- brucite H2MgO2, two-dimensional crystal, 2 layers: PBE+D3(BJ) EA 1.1 eV
- monoclinic GeSSe5Sn2 (Cm, #8), two-dimensional crystal, 2 layers: PBE+D3(BJ) (remark: doubtful) EA 5.5 eV
- (11-20)-oriented rhombohedral BInP2 surface (R3m, #160), 3.6 Å film: DFT (PBE) EA 4.3 eV
- (0001)-oriented alpha-quartz germanium dioxide surface (P3_221, #154), 9.6 Å film: r2SCAN meta-GGA EA 4.8 eV
- Ga2AlN3 (Imm2), (010) surface, 4.7 Å film: PBE+D3(BJ) EA 4.0 eV
- (11-20)-oriented trigonal MnOTeZn surface (P3m1, #156), 5.9 Å film: DFT (PBE) EA 4.1 eV
- WTe2, sheet, under +1% of biaxial strain in its plane: r2SCAN meta-GGA EA 3.6 eV
- monoclinic Hf2Se6Ti (C2/m, #12), two-dimensional crystal, 1 layer: r2SCAN+rVV10 EA 5.4 eV
- half-Heusler TiPtGe (F-43m), (110) surface, 10.4 Å film: DFT (PBE) EA 3.9 eV
- calcium fluoride, (111) slab, about 13 Å thick: HSE06@PBE EA 1.2 eV
- monoclinic I4PbSn (P2/m, #10), two-dimensional crystal, 2 layers: HSE06@PBE EA 3.5 eV
- (0001)-oriented rhombohedral indium oxide surface, 7.4 Å film: PBE+rVV10L EA 5.1 eV; vs expt.: In2O3 (Ia-3): electron affinity = 4.5 eV
- coloradoite (mercury telluride), (1 1 0) surface plane, 11.8 Å film: r2SCAN meta-GGA EA 4.6 eV; vs expt.: HgTe (F-43m): electron affinity = 5.5 eV
- (0 1 0)-oriented monoclinic CoIn2Na3O6 surface (C2/m, #12), 14.1 Å film: r2SCAN meta-GGA EA 2.9 eV
- MgZn2S3 (Cm), (010) surface, 17.2 Å film: DFT (PBE) EA 3.2 eV
- (11-20)-oriented trigonal Al3AsBiSb surface (P3m1, #156), 8.6 Å film: DFT-LDA EA 4.3 eV